compound, space group, case, method, remark, result
TiSi2, Fddd, "S on Si's site, with a the shortest axis and c the longest", DFT-r2SCAN, not checked against measurements; a lower pair with a displaced host atom isn't counted, "relative formation energy of S (most stable site = 0) under extreme Si-rich conditions, at which a native defect forms at no energy cost 0.17 eV"
NiSi, Pnma, "added S atom, having taken the site of one Ni, which it pushed off", RPBE, not checked against measurements; a host atom left its site as it relaxed, "relative formation energy of S (most stable site = 0) under extreme Ni-rich conditions, at which a native defect forms at no energy cost 3.09 eV; relative formation energy of S (most stable site = 0) under extreme Si-rich conditions, at which a native defect forms at no energy cost 1.73 eV; E_f − E_f,min for S sites at mid-range chemical potentials 2.15 eV"